Task: estimate the CCSD(T)//ωB97X-D3(BJ) result for the gas-phase dissociative electron attachment e⁻ + Me2CO → CH3CO⁻ + CH3 (parent molecule: acetone) (remark: not checked against measurements).
Answer: thermochemical threshold energy at 0 K 3.13 eV

Task: estimate the PBE0-D3(BJ)//ωB97X-D3(BJ) result for the fragmentation of an isolated GaH(NH2)2 molecule into GaH(NH2)⁻ and NH2 upon electron attachment (remark: not checked against measurements).
Answer: thermochemical threshold energy at 0 K 2.63 eV

Q: What does r2SCAN-D4//ωB97X-D3(BJ) give for the electron-induced loss of a singly charged chlorine cation from gas-phase ZrFCl3 leaving neutral ZrFCl2 and 2 free electrons (remark: not checked against measurements)?
A: The thermochemical threshold energy at 0 K is 18.02 eV.

Task: estimate the CCSD(T)//ωB97X-D3(BJ) result for dissociative electron attachment to gas-phase BH2F yielding BHF⁻ + H (remark: not checked against measurements).
Answer: thermochemical threshold energy at 0 K 4.12 eV

Task: estimate the r2SCAN-D4//ωB97X-D3(BJ) result for the gas-phase dissociative electron attachment e⁻ + Si(O)Me2 → Si(O)Me + CH3⁻ (remark: not checked against measurements).
Answer: thermochemical threshold energy at 0 K 3.47 eV

Q: What does B2GP-PLYP-D3(BJ)//ωB97X-D3(BJ) give for the gas-phase dissociative ionization e⁻ + Si(OMe)3(OCH2CF3) → Si(OMe)3 + OCH2CF3⁺ (rearranged) + 2 e⁻ (remark: not checked against measurements)?
A: The thermochemical threshold energy at 0 K is 13.23 eV.

Task: estimate the r2SCAN-D4//ωB97X-D3(BJ) result for the gas-phase dissociative ionization e⁻ + TaCl2Br3 → TaClBr3⁺ + Cl + 2 e⁻ (remark: not checked against measurements).
Answer: thermochemical threshold energy at 0 K 10.52 eV

Task: estimate the PBE0-D3(BJ)//ωB97X-D3(BJ) result for the gas-phase dissociative ionization e⁻ + SiMe2(SMe) → SiMe(SMe) + CH3⁺ + 2 e⁻ (remark: not checked against measurements).
Answer: thermochemical threshold energy at 0 K 12.26 eV